crystal & symmetry & case & method & remark & result \\
\hline
amorphous mixed oxide of indium, gallium and zinc in the atomic proportions 4:2:3 & - & In atom (with a share of the trapped electrons; neighbours O at 2.09, 2.20, 2.20 and 2.33 Å; nearest metal In at 2.75 Å; 2.15 Å from the defect) at an O vacancy holding one H (charge -1; as H on metal; the missing O was bonded to 3 In; nearest metals In at 1.7 Å, In at 2.1 Å, In at 2.3 Å, Ga at 3.0 Å and Zn at 3.1 Å) & DFT-r2SCAN & not checked against measurements; a learned potential made the glass; it may ionize in a larger cell; metals trap two of the electrons, and in HSE06 such forms are almost never as stable as charge +1; without the cell's charged background, about 0.2 eV higher per unit of positive charge; with the core hole its sign may differ & initial-state In 1s binding energy relative to the average for indium in the defect-free film 0.07 eV; In 1s binding energy shift without final-state effects, relative to the same atom in the absence of the defect 0.07 eV \\
reaction between adsorbed acetylacetonate and adsorbed atomic oxygen forming CH3C(O)CHC(CH2)O* and OH* on Mo(111) & - & acac: acetylacetonate & r2SCAN+rVV10//rev-vdW-DF2 & not checked against measurements & reaction energy with each species adsorbed separately 0.14 eV \\
monoclinic ordered Ga0.125Al0.875N & Cm & Bi-on-Ga substitution (BiGa), ordered alloy & DFT-r2SCAN & - & bismuth Bader net charge at a total defect charge of +2 1.94 e; bismuth Bader net charge at a total defect charge of +1 1.65 e; bismuth Bader net charge at a total defect charge of 0 1.44 e; bismuth Bader net charge at a total defect charge of -1 0.90 e \\
a-InZnO (In:Zn = 1:3) & - & Zn atom (bonded to 4 O at 1.91 to 2.05 Å), defect-free, melt-quenched sample 2 & LAK on r2SCAN geometries & such values missed their lab check; a learned potential made the glass & nuclear quadrupole coupling constant C_Q of ⁶⁷Zn -19.5 MHz \\
rutile TiO2 & - & (100) film strained 50% of the way to the lattice of RuO2, space group Pnn2, the ideal rutile cell's axes & DFT (LDA) & the same calculation in PBEsol on the r2SCAN+rVV10 structure missed its lab check & aa component of the electronic dielectric tensor 7.69; electronic dielectric constant ε_∞ along b 7.63; clamped-ion dielectric constant in the c direction 8.82 \\
F at an interstitial site in a-Ga2O3 & - & site occupied as fluoride at defect charge -1, F shared by two Ga cations 2.03 and 2.08 Å away, electron chemical potential at the CBM, ½F2 reference state & DFT-HSE06 & a learned potential made the glass; not checked against measurements; one site in one model & energy of formation for charge state -1 -3.47 eV \\
layer of adsorbed CO on Ni/Si-terminated NiSi(010) (lattice parameters b < a < c) & - & 1.16 nm² of surface per periodic cell & rev-vdW-DF2 & - & work function for an areal density of 12.1 adsorbates per nm² 6.00 eV; average net Bader charge on each adsorbate at 12.1 nm^-2 -0.41 e; work function for an areal density of 13.9 adsorbates per nm² 6.37 eV; average net Bader charge on each adsorbate at 13.9 nm^-2 -0.43 e \\
Ge(100)-(2×1) with 0.5 ML SH and 0.5 ML H, one of each per dimer, every SH on the same side of the dimer row & - & reaction S-H* + SiMe3(NMe2) → S-SiMe3* + HNMe2 (first ligand exchange), cell cross-section 1.28 nm² parallel to the surface & ωB97M-V//r2SCAN+rVV10 & r2SCAN+rVV10 missed its lab check on barriers; a barrierless path may exist; a lower path may exist; the saddle covers only part of the step & barrier height with respect to an intermediate 0.66 eV; TS energy vs. separated reactants 0.02 eV; energy barrier of the reverse surface reaction, from adsorbed products 0.87 eV; overall reaction barrier, maximum energy rise from any state to a subsequent state, including product desorption 0.66 eV \\